First-principles data

crystal & space group & functional & result \\
\hline
NaCdI$_{3}$ & No. 12 & rVV10 & calculated direct band gap 1.807 eV \\
HfNb$_{2}$Ru$_{3}$ & No. 123 & DFT (PBEsol) & lowest zone-center optical phonon frequency (negative if imaginary) 76.33 cm⁻¹ \\